First-principles data

When molybdenum disilicide (MoSi2) (No. 62) is calculated with LDA, the formation energy is -0.56 eV/atom. In experiments on MoSi2 (I4/mmm), the formation enthalpy is -131.9 kJ/mol (298 K).